Within DFT-r2SCAN, cadmium metagermanate (CdGeO₃) in C2/c is found to have a calculated Kane energy EP of the lowest direct interband transition of 0.00 eV.
Within DFT-r2SCAN, cesium ruthenate(VI) (Cs₂RuO₄) in Pnma (gap: HSE06, wavelength: 589, thickness: 200) is found to have a calculated Kane energy EP of the lowest direct interband transition of 0.01 eV.
CuAlSeS in I2₁2₁2₁ was studied in DFT-r2SCAN, where its calculated Kane energy EP of the lowest direct interband transition equals 1.14 eV.
Within DFT-r2SCAN, chalcopyrite lithium selenoindate is found to have a calculated Kane energy EP of the lowest direct interband transition of 2.79 eV.